Calculated properties

## amorphous phase of In-Ga-Zn-O with 4:1:1 cation stoichiometry, In atom (bonded to 6 O; 2.46 Å from the defect) at interstitial H (charge -1; as a hydroxyl; nearest metals In at 2.5 Å, In at 2.5 Å, Zn at 2.5 Å, In at 2.8 Å and In at 3.0 Å)
HSE06 on r2SCAN geometries results
remark: such values missed their lab check, which had only other elements; a learned potential made the glass; metals trap two of the electrons, and in HSE06 such forms are almost never as stable as charge +1; includes a lasting rearrangement of the glass; the sign means little, as η is near 1
quadrupole coupling C_Q of ¹¹⁵In: -187 MHz

## amorphous phase of In-Ga-Zn-O with 2:3:1 cation stoichiometry, In atom (with a share of the trapped electrons; neighbours O at 2.09, 2.27, 2.30, 2.46 and 2.50 Å; nearest metal In at 2.85 Å; 2.3 Å from the defect) at an O vacancy (charge 0; the missing O was bonded to 3 In and 1 Ga; nearest metals In at 1.7 Å, In at 2.3 Å, Ga at 2.5 Å, Ga at 2.8 Å and In at 2.8 Å)
DFT (r2SCAN) results
remark: such values missed their lab check, which had only other elements; a learned potential made the glass
quadrupole coupling C_Q of ¹¹⁵In: -232 MHz
field-gradient asymmetry η: 0.74

## amorphous InGaZnO4 (cooled at 3 K/ps), In atom (bonded to 6 O; to 7 O without the defect; 3.11 Å from the defect) at an O vacancy (charge 0; the missing O was bonded to 2 In and 1 Ga; nearest metals In at 1.4 Å, In at 2.3 Å, Ga at 2.4 Å, In at 3.1 Å and Zn at 3.2 Å)
DFT (r2SCAN) results
remark: such values missed their lab check, which had only other elements; a learned potential made the glass; the sign means little, as η is near 1
quadrupole coupling C_Q of ¹¹⁵In: -164 MHz
field-gradient asymmetry η: 0.90

## amorphous In-Zn oxide (In:Zn = 1:2), In atom (bonded to 6 O at 2.09 to 2.53 Å), defect-free, quenched sample 7
r2SCAN with semicore states results
remark: such values missed their lab check, which had only other elements; a learned potential made the glass
quadrupole coupling C_Q of ¹¹⁵In: 394 MHz

## non-crystalline In<sub>2</sub>O<sub>3</sub>, In atom (bonded to 5 O; 2.74 Å from the defect) at interstitial H (charge -1; as a hydroxyl; nearest metals In at 2.6 Å, In at 2.7 Å, In at 2.9 Å, In at 3.2 Å and In at 3.2 Å)
HSE06 on r2SCAN geometries results
remark: such values missed their lab check, which had only other elements; a learned potential made the glass; metals trap two of the electrons, and in HSE06 such forms are almost never as stable as charge +1; includes a lasting rearrangement of the glass
quadrupole coupling C_Q of ¹¹⁵In: -139 MHz

## amorphous phase of In-Ga-Zn-O with 10:1:1 cation stoichiometry, In atom (bonded to 5 O; 2.45 Å from the defect) at an O vacancy (charge +2; the missing O was bonded to 3 In and 1 Ga; nearest metals Ga at 2.0 Å, In at 2.3 Å, In at 2.4 Å, In at 2.9 Å and In at 3.5 Å)
DFT (r2SCAN) results
remark: such values missed their lab check, which had only other elements; a learned potential made the glass; includes a lasting rearrangement of the glass; the sign means little, as η is near 1
quadrupole coupling C_Q of ¹¹⁵In: -189 MHz
field-gradient asymmetry η: 0.91

## amorphous phase of In-Ga-Zn-O with 3:1:1 cation stoichiometry, In atom (bonded to 4 O and 1 H; to 6 O without the defect; 1.86 Å from the defect) at interstitial H (charge -1; as H on metal; nearest metals Zn at 1.6 Å, In at 1.9 Å, In at 3.0 Å, In at 3.4 Å and In at 3.5 Å)
HSE06 on r2SCAN geometries results
remark: such values missed their lab check, which had only other elements; a learned potential made the glass; usually not the lowest form at this charge
quadrupole coupling C_Q of ¹¹⁵In: 287 MHz

## amorphous phase of In-Ga-Zn-O with 1:1:4 cation stoichiometry, In atom (bonded to 5 O at 2.08 to 2.27 Å), defect-free quenched configuration #6
r2SCAN with semicore states results
remark: such values missed their lab check, which had only other elements; a learned potential made the glass
quadrupole coupling C_Q of ¹¹⁵In: -195 MHz

## amorphous In-Zn-O with In:Zn = 2:1, In atom (bonded to 6 O; 3.94 Å from the defect) at an O vacancy (charge +2; the missing O was bonded to 2 In and 1 Zn; nearest metals Zn at 1.5 Å, In at 2.1 Å, Zn at 2.7 Å, In at 2.9 Å and Zn at 3.1 Å)
DFT (r2SCAN) results
remark: such values missed their lab check, which had only other elements; a learned potential made the glass
quadrupole coupling C_Q of ¹¹⁵In: 336 MHz
field-gradient asymmetry η: 0.47

## amorphous In-Ga-Zn oxide (In:Ga:Zn = 5:1:6), In atom (bonded to 6 O; 3.77 Å from the defect) at an O vacancy holding one H (charge -1; as H on metal; the missing O was bonded to 3 In and 1 Ga; nearest metals In at 2.2 Å, In at 2.6 Å, Ga at 2.7 Å, In at 2.8 Å and In at 3.3 Å)
LAK on r2SCAN geometries results
remark: such values missed their lab check, which had only other elements; a learned potential made the glass; it may ionize in a larger cell; metals trap two of the electrons, and in HSE06 such forms are almost never as stable as charge +1
quadrupole coupling C_Q of ¹¹⁵In: 204 MHz

## amorphous In-Ga-O with In:Ga = 2:1, In atom (bonded to 5 O at 2.02 to 2.30 Å), defect-free quenched configuration #4
LAK on r2SCAN geometries results
remark: such values missed their lab check, which had only other elements; a learned potential made the glass
quadrupole coupling C_Q of ¹¹⁵In: -339 MHz

## amorphous In-Ga oxide (In:Ga = 1:2), In atom (bonded to 5 O; 3.17 Å from the defect) at an O vacancy (charge 0; the missing O was bonded to 1 In and 2 Ga; nearest metals Ga at 1.5 Å, In at 1.9 Å, Ga at 2.4 Å, In at 3.2 Å and Ga at 3.6 Å)
HSE06 on r2SCAN geometries results
remark: such values missed their lab check, which had only other elements; a learned potential made the glass
quadrupole coupling C_Q of ¹¹⁵In: -285 MHz

## amorphous phase of In-Ga-Zn-O with 1:4:1 cation stoichiometry, In atom (bonded to 6 O; 2.52 Å from the defect) at interstitial H (charge +1; as a hydroxyl; nearest metals Ga at 2.3 Å, In at 2.5 Å, In at 2.5 Å, Ga at 2.6 Å and Ga at 2.8 Å)
DFT (r2SCAN) results
remark: such values missed their lab check, which had only other elements; a learned potential made the glass
quadrupole coupling C_Q of ¹¹⁵In: -127 MHz
field-gradient asymmetry η: 0.66

## amorphous phase of In-Ga-Zn-O with 5:1:3 cation stoichiometry, In atom (bonded to 6 O; 3.69 Å from the defect) at an O vacancy (charge +2; the missing O was bonded to 3 In and 1 Zn; nearest metals Zn at 2.2 Å, In at 2.4 Å, In at 2.5 Å, In at 2.6 Å and In at 3.0 Å)
LAK on r2SCAN geometries results
remark: such values missed their lab check, which had only other elements; a learned potential made the glass
quadrupole coupling C_Q of ¹¹⁵In: -136 MHz

## amorphous In-Ga-O with In:Ga = 3:1, In atom (bonded to 6 O; 3.48 Å from the defect) at an O vacancy holding one H (charge -1; as H on metal; the missing O was bonded to 2 In and 2 Ga; nearest metals Ga at 1.8 Å, In at 2.3 Å, In at 2.6 Å, Ga at 3.4 Å and Ga at 3.5 Å)
DFT (r2SCAN) results
remark: such values missed their lab check, which had only other elements; a learned potential made the glass; the structure isn't a minimum in HSE06; it may ionize in a larger cell; metals trap two of the electrons, and in HSE06 such forms are almost never as stable as charge +1; includes a lasting rearrangement of the glass
quadrupole coupling C_Q of ¹¹⁵In: 68 MHz
field-gradient asymmetry η: 0.89

## amorphous phase of In-Ga-Zn-O with 2:1:3 cation stoichiometry, In atom (bonded to 6 O; 2.18 Å from the defect) at an O vacancy with one H 3.7 Å away (charge +1; as H on metal; the missing O was bonded to 3 In and 2 Zn; the metals nearest to the vacant site are Zn at 2.2 Å, In at 2.2 Å, In at 2.3 Å, In at 2.5 Å and Zn at 2.5 Å)
DFT (r2SCAN) results
remark: such values missed their lab check, which had only other elements; a learned potential made the glass
quadrupole coupling C_Q of ¹¹⁵In: 139 MHz
field-gradient asymmetry η: 0.31

## amorphous In-Ga oxide (In:Ga = 1:5), In atom (with a share of the trapped electrons; neighbours O at 2.16, 2.19, 2.48 and 2.56 Å; nearest metal Ga at 2.61 Å; 1.82 Å from the defect) at an O vacancy with one H 3.2 Å away (charge -1; as H on metal; the missing O was bonded to 3 Ga; the metals nearest to the vacant site are Ga at 1.6 Å, In at 1.8 Å, Ga at 2.1 Å, Ga at 3.1 Å and Ga at 3.4 Å)
DFT (r2SCAN) results
remark: such values missed their lab check, which had only other elements; a learned potential made the glass; metals trap two of the electrons, and in HSE06 such forms are almost never as stable as charge +1; the sign means little, as η is near 1
quadrupole coupling C_Q of ¹¹⁵In: 296 MHz
field-gradient asymmetry η: 0.91

## amorphous In-Zn-O with In:Zn = 1:1, In atom (bonded to 5 O; 2.11 Å from the defect) at an O vacancy holding one H (charge -1; as H on metal; the missing O was bonded to 1 In and 2 Zn; nearest metals Zn at 1.7 Å, Zn at 1.9 Å, In at 2.1 Å, Zn at 3.3 Å and Zn at 3.5 Å)
DFT (r2SCAN) results
remark: such values missed their lab check, which had only other elements; a learned potential made the glass; it may ionize in a larger cell; metals trap two of the electrons, and in HSE06 such forms are almost never as stable as charge +1; the sign means little, as η is near 1
quadrupole coupling C_Q of ¹¹⁵In: 249 MHz
field-gradient asymmetry η: 0.90

## amorphous In-Ga-O with In:Ga = 1:1, In atom (with a share of the trapped electrons; neighbours O at 2.09, 2.11, 2.16 and 2.56 Å; nearest metal In at 2.79 Å; 4.7 Å from the defect) at interstitial H (charge -1; as a hydroxyl; nearest metals Ga at 2.6 Å, In at 2.7 Å, In at 2.9 Å, In at 2.9 Å and Ga at 2.9 Å)
HSE06 on r2SCAN geometries results
remark: such values missed their lab check, which had only other elements; a learned potential made the glass; metals trap two of the electrons, and in HSE06 such forms are almost never as stable as charge +1
quadrupole coupling C_Q of ¹¹⁵In: 144 MHz
field-gradient asymmetry η: 0.47

## amorphous In-Zn-O with In:Zn = 5:1, In atom (bonded to 5 O at 2.07 to 2.21 Å), defect-free quenched configuration #7
r2SCAN with semicore states results
remark: such values missed their lab check, which had only other elements; a learned potential made the glass
quadrupole coupling C_Q of ¹¹⁵In: 224 MHz

## amorphous In-Ga-Zn oxide (In:Ga:Zn = 3:2:1), In atom (neighbours O at 2.13, 2.13, 2.14, 2.16, 2.17 and 2.35 Å; nearest metal Ga at 2.98 Å; 2.5 Å from the defect) at interstitial H (charge +1; as a hydroxyl; nearest metals In at 2.5 Å, In at 2.5 Å, In at 2.6 Å, In at 3.1 Å and Ga at 3.3 Å)
DFT (r2SCAN) results
remark: such values missed their lab check, which had only other elements; a learned potential made the glass
quadrupole coupling C_Q of ¹¹⁵In: 184 MHz
field-gradient asymmetry η: 0.26

## amorphous In-Zn-O with In:Zn = 1:5, In atom (with a share of the trapped electrons; neighbours O at 2.13, 2.22, 2.29 and 2.34 Å; nearest metal Zn at 2.55 Å; 1.93 Å from the defect) at an O vacancy with one H 4.0 Å away (charge -1; as H on metal; the missing O was bonded to 4 Zn; the metals nearest to the vacant site are In at 1.9 Å, Zn at 2.0 Å, Zn at 2.0 Å, Zn at 2.0 Å and In at 3.2 Å)
HSE06 on r2SCAN geometries results
remark: such values missed their lab check, which had only other elements; a learned potential made the glass; it may ionize in a larger cell; metals trap two of the electrons, and in HSE06 such forms are almost never as stable as charge +1
quadrupole coupling C_Q of ¹¹⁵In: -401 MHz
field-gradient asymmetry η: 0.47

## amorphous phase of In-Ga-Zn-O with 2:1:2 cation stoichiometry, In atom (bonded to 6 O; 3.89 Å from the defect) at an O vacancy holding two H (charge 0; as two H on metals; the missing O was bonded to 3 In and 1 Zn; nearest metals In at 2.0 Å, Zn at 2.1 Å, In at 2.2 Å, In at 2.3 Å and Zn at 3.6 Å)
HSE06 on r2SCAN geometries results
remark: such values missed their lab check, which had only other elements; a learned potential made the glass
quadrupole coupling C_Q of ¹¹⁵In: -326 MHz

## amorphous phase of In-Ga-Zn-O with 1:2:1 cation stoichiometry, In atom (bonded to 6 O; 3.00 Å from the defect) at interstitial H (charge +1; as a hydroxyl; nearest metals Ga at 2.5 Å, Ga at 2.5 Å, Zn at 2.9 Å, In at 3.0 Å and In at 3.9 Å)
LAK on r2SCAN geometries results
remark: such values missed their lab check, which had only other elements; a learned potential made the glass
quadrupole coupling C_Q of ¹¹⁵In: 215 MHz